DFT results

Crystal  Symmetry  experiment  Method  Tc (aniso. Eliashberg) [K]
PbCdTaSb  P4/nmm  -  anisotropic Eliashberg theory in PBEsol  2.2
RhLaH₃  Pm3̄m  -  anisotropic Eliashberg theory in PBEsol  2.1
CdTi₂  I4/mmm  -  anisotropic Eliashberg theory in PBEsol  0.5
ZnBeNb  Imma  -  anisotropic Eliashberg theory in PBEsol  0.0
CrSi2-type tantalum digermanide  -  superconducting temperature 1.93 K (C40, bulk specimen)  anisotropic Eliashberg theory in PBEsol  1.8
AcOsN3  Pm-3m  -  anisotropic Eliashberg theory in PBEsol  3.7
AlMg₂B₆  P6/mmm  -  anisotropic Eliashberg theory in PBEsol  23.2
KB6  Pm-3m  -  anisotropic Eliashberg theory in PBEsol  12.2
PtRa₇Na  I4mm  -  anisotropic Eliashberg theory in PBEsol  0.0
Hg₂PtSrBa₅  I4mm  -  anisotropic Eliashberg theory in PBEsol  0.0
tetragonal germanium phosphide  -  -  anisotropic Eliashberg theory in PBEsol  0.1
1T-platinum ditelluride  -  -  anisotropic Eliashberg theory in PBEsol  0.0